At the r²SCAN level, BaScPt2Al intermetallic (I-4m2, tetragonal) shows an absorption of a small sphere in water (400 to 700 nm) of 20 μm²/μm³ and an absorption of a small sphere in water (700 to 1350 nm) of 7.4 μm²/μm³.

According to r²SCAN, Sc6AsSe3S2 (C2/m, monoclinic) has an absorption of a small sphere in water (400 to 700 nm) of 26 μm²/μm³ and an absorption of a small sphere in water (700 to 1350 nm) of 12 μm²/μm³.

At the r²SCAN level, YSc2Ag (Immm) shows an absorption of a small sphere in water (400 to 700 nm) of 25 μm²/μm³ and an absorption of a small sphere in water (700 to 1350 nm) of 7.6 μm²/μm³.

At the r²SCAN level, Pd6AuAl2 (C2/m) shows an absorption of a small sphere in water (400 to 700 nm) of 19 μm²/μm³ and an absorption of a small sphere in water (700 to 1350 nm) of 5.0 μm²/μm³.

At the r²SCAN+rVV10 level, InTe5 (indium telluride) (Cm, monoclinic) shows an absorption of a small sphere in water (400 to 700 nm) of 9.9 μm²/μm³ and an absorption of a small sphere in water (700 to 1350 nm) of 2.4 μm²/μm³.

According to r²SCAN, Mg6Pt (Cmcm) has an absorption of a small sphere in water (400 to 700 nm) of 14 μm²/μm³ and an absorption of a small sphere in water (700 to 1350 nm) of 2.5 μm²/μm³.

At the r²SCAN level, ZrPd4Sn intermetallic (Cmmm, orthorhombic) shows an absorption of a small sphere in water (400 to 700 nm) of 12 μm²/μm³ and an absorption of a small sphere in water (700 to 1350 nm) of 7.9 μm²/μm³.

According to r²SCAN, Hf4AlC2N (P6_3/mmc, hexagonal) has an absorption of a small sphere in water (400 to 700 nm) of 14 μm²/μm³ and an absorption of a small sphere in water (700 to 1350 nm) of 7.0 μm²/μm³.

At the r²SCAN level, LaNiAs2 (lanthanum nickel arsenide) (Cmcm, orthorhombic) shows an absorption of a small sphere in water (400 to 700 nm) of 15 μm²/μm³ and an absorption of a small sphere in water (700 to 1350 nm) of 6.3 μm²/μm³.

According to r²SCAN, MoMnRhSi (molybdenum manganese rhodium silicide) (F-43m, cubic) has an absorption of a small sphere in water (400 to 700 nm) of 7.6 μm²/μm³ and an absorption of a small sphere in water (700 to 1350 nm) of 2.1 μm²/μm³.

At the r²SCAN level, Ti3Pt2Ga3 (P-62m) shows an absorption of a small sphere in water (400 to 700 nm) of 14 μm²/μm³ and an absorption of a small sphere in water (700 to 1350 nm) of 3.9 μm²/μm³.

At the r²SCAN level, LaAu8Al4 intermetallic (I4/mmm, tetragonal) shows an absorption of a small sphere in water (400 to 700 nm) of 20 μm²/μm³ and an absorption of a small sphere in water (700 to 1350 nm) of 3.7 μm²/μm³.